transition-state theory on rev-vdW-DF2//r²SCAN+rVV10 gives the reaction [C5H9O2]* + MoO2Cl2 → Cl* + [C5H9O2]MoO2Cl at a full inhibitor layer of pivalic acid (bound by tBuCOOH + OH* → C5H9O2* + H2O; 2.8 per nm²), less one molecule per cell, on amorphous SiO2 with 4.1 OH per 100 Å² of surface (surface cell area 1.45 nm², p = 10 Pa) (remark: not checked against measurements; one patch of a glass that a learned potential made; the slab has a lower form; with estimated vibrations) a log10(k/s⁻¹) from the adsorbed state at 400 °C of 1.7.

transition-state theory on optB88-vdW//r²SCAN+rVV10 predicts that the reaction O-[C2H5]* + MoCl5 → O-MoCl4* + [C2H5]Cl at a full inhibitor layer of iodoethane (bound by EtI + H* → C2H5* + HI; 4.5 per nm²), less one molecule per cell, on amorphous Al2O3 with 7.2 OH per 100 Å² of surface (surface cell area 1.11 nm², p = 10 Pa) (remark: not checked against measurements; one patch of a glass that a learned potential made; the slab has a lower form; with estimated vibrations) has a log10(k/s⁻¹) from the adsorbed state at 400 °C of 3.8.

transition-state theory on ωB97M-V//r²SCAN+rVV10 gives the reaction N-H* + RuCp2 → N-Ru(C5H5)* + CpH (RuCp2 = bis(cyclopentadienyl)ruthenium) on β-Si3N4(0001) with 6.0 OH/nm² and 6.0 NH/nm² (surface cell area 1.50 nm², p = 10 Pa) (remark: r2SCAN+rVV10 missed its lab check on sticking probabilities; a higher saddle may lie on the way; a lower path may exist; a structure isn't fully relaxed; the slab has a lower form; with estimated vibrations) a log10(k/s⁻¹) from the adsorbed state at 250 °C of -14.6.

transition-state theory on optB88-vdW//r²SCAN+rVV10 predicts that the reaction [C2H3O2]* + Zr(NMe2)4 → NMe2* + [C2H3O2]Zr(NMe2)3* (Zr(NMe2)4 = tetrakis(dimethylamido)zirconium) at a full inhibitor layer of acetic acid (bound by AcOH + OH* → C2H3O2* + H2O; 4.5 per nm²), less one molecule per cell, on hydroxylated monoclinic ZrO2(-111), with 4.5 bridging OH per nm² (1.33 nm² cell, gas at 10 Pa) (remark: not checked against measurements; from a constrained structure, not a true saddle; the constraint may raise the top; with estimated vibrations) has a log10(k/s⁻¹) from the adsorbed state at 250 °C of 0.8.

transition-state theory on rev-vdW-DF2//r²SCAN+rVV10 predicts that the reaction [C5H14NSi]* + Hf(MeCp)2Me(OMe) → Me* + [C5H14NSi]Hf(MeCp)2(OMe)* (Hf(MeCp)2Me(OMe) = methoxo(methyl)bis(methylcyclopentadienyl)hafnium) at a full inhibitor layer of (dimethylamino)trimethylsilane (bound by SiMe3(NMe2) → SiC5H14N* + ½ H2; 1.9 per nm²) on bare ruthenium(0001) (surface cell area 1.57 nm², p = 10 Pa) (remark: not checked against measurements; from a constrained structure, not a true saddle; with estimated vibrations) has a log10(k/s⁻¹) from the adsorbed state at 250 °C of -12.7.

transition-state theory on rev-vdW-DF2//r²SCAN+rVV10 gives the reaction Hacac → acac* + H* (by O-H scission; Hacac = acetylacetone (enol)) on bare tungsten(110) (surface cell area 1.13 nm², p = 10 Pa) (remark: this method missed its lab check on sticking probabilities; with estimated vibrations) a log10(k/s⁻¹) from the adsorbed state at 250 °C of 5.6.

transition-state theory on ωB97M-V//r²SCAN+rVV10 gives the reaction O-[C3H7Cl2Si]* + Hf(NMe2)4 → O-Hf(NMe2)3* + [C3H7Cl2Si]NMe2* (Hf(NMe2)4 = tetrakis(dimethylamido)hafnium) at a full inhibitor layer of trichloro(propyl)silane (bound by Si(nPr)Cl3 + H* → SiC3H7Cl2* + HCl; 2.5 per nm²) on amorphous HfO2 with 6.7 OH per 100 Å² of surface (surface cell area 1.19 nm², p = 10 Pa) (remark: not checked against measurements; one patch of a glass that a learned potential made; with estimated vibrations) a log10(k/s⁻¹) from the adsorbed state at 250 °C of -15.3.

transition-state theory on optB88-vdW//r²SCAN+rVV10 gives the reaction APTES → C9H22NO3Si* + H* (by N-H scission, with the H going to the surface's N; APTES = (3-aminopropyl)triethoxysilane) on TiN (100), bare (surface cell area 1.16 nm², p = 10 Pa) (remark: r2SCAN+rVV10 missed its lab check on sticking probabilities; crowded by its periodic images; with estimated vibrations) a log10(k/s⁻¹) from the adsorbed state at 250 °C of 1.5.

transition-state theory on optB88-vdW//r²SCAN+rVV10 predicts that the reaction HfCl4 → HfCl3* + Cl* at a full inhibitor layer of ethanethiol (bound by EtSH → C2H5S* + ½ H2; 6.1 per nm²) on bare copper(111) (surface cell area 1.48 nm², p = 10 Pa) (remark: not checked against measurements; from a constrained structure, not a true saddle; includes a rearrangement of the surface; the inhibitors move aside, over an unknown barrier; with estimated vibrations) has a log10(k/s⁻¹) from the adsorbed state at 250 °C of 4.9.

transition-state theory on HSE06-D3(BJ)//r²SCAN+rVV10 gives the reaction O-H* + Ru(tmm)(CO)3 → O-Ru(CO)3(tmm·H)* (Ru(tmm)(CO)3 = tricarbonyl(trimethylenemethane)ruthenium) at a full inhibitor layer of (dimethylamino)trimethylsilane (bound by SiMe3(NMe2) + H* → SiC3H9* + C2H7N; 2.5 per nm²) on amorphous Si2N2O surface terminated with 1.7 NH2, 3.4 OH and 3.4 NH groups per nm² (surface cell area 1.18 nm², p = 10 Pa) (remark: not checked against measurements; from a constrained structure, not a true saddle; its edge-sharing tetrahedra may be unusually reactive; one patch of a glass that a learned potential made; the slab has a lower form; with estimated vibrations) a log10(k/s⁻¹) from the adsorbed state at 250 °C of -24.5.